Calculated properties

Th5As4Te (R-3m), spin-orbit: if heavy; Ziman's formula (on r²SCAN's electron-phonon coupling, with PBEsol's spin-orbit correction); rise of the phonon-limited resistivity with temperature at 300 K in r2SCAN, with any correction for spin-orbit coupling: 0.346 % per K
Ti₂Ta₃Mo₄ (I4/mmm), spin-orbit: if heavy; Ziman's formula (on r²SCAN's electron-phonon coupling, with PBEsol's spin-orbit correction); rise of the phonon-limited resistivity with temperature at 300 K in r2SCAN, with any correction for spin-orbit coupling: 0.362 % per K